Compound & Space group & System & Functional & Rigid separation energy (at a rigid opening of 0.25 Å) [J/m²] & Rigid separation energy (at a rigid opening of 0.45 Å) [J/m²] & Rigid separation energy (at a rigid opening of 0.51 Å) [J/m²] & Rigid separation energy (at a rigid opening of 0.65 Å) [J/m²] & Rigid separation energy (at a rigid opening of 0.9 Å) [J/m²] & Rigid separation energy (at a rigid opening of 1.4 Å) [J/m²] \\
\hline
Ru & P6$_3$/mmc & (0001) cleavage through a layer of substitutional Pt on Ru sites, 3.95 Pt atoms/nm² (1 per 4 primitive surface cells), charge-neutral supercell, cleaved between atomic layers 2.13 Å apart & r²SCAN & 0.459 & 1.150 & 1.371 & 1.884 & 2.734 & 3.995 \\